DFT results

| Formula | Symmetry | System | Functional | Result |
|---|---|---|---|---|
| CaNi$_2$O$_3$(O$_2$) | #59 | - | r2SCAN+U | smallest oxygen–oxygen separation d$_{min}$ 1.47 Å; first-neighbor distance r(Ni–O) 1.81 Å; first-neighbor distance r(Ca–O) 2.30 Å |
| BaBiO$_2$(NO$_3$) | #8 | - | r2SCAN | computed lowest direct bandgap including spin-orbit interaction 2.63 eV |
| Ruddlesden-Popper Ba$_2$SnO$_4$ | - | - | r2SCAN | high-frequency relative permittivity 3.99; lattice contribution to the static dielectric constant 13.4; refraction index 2.00; birefringence Δn 0.027; sub-gap reflectivity R 0.111; α$_e$ 13.7 Å³ per formula unit |
| RbCa$_2$Ta$_3$O$_{10}$ | #123 | free holes | r2SCAN + SOC | Seebeck coefficient (1e+18 cm⁻³ doping, 600 K) 792 μV K⁻¹; Seebeck coefficient (1e+19 cm⁻³ doping, 600 K) 593 μV K⁻¹; Seebeck coefficient (1e+20 cm⁻³ doping, 600 K) 394 μV K⁻¹; Seebeck coefficient (1e+21 cm⁻³ doping, 600 K) 191 μV K⁻¹ |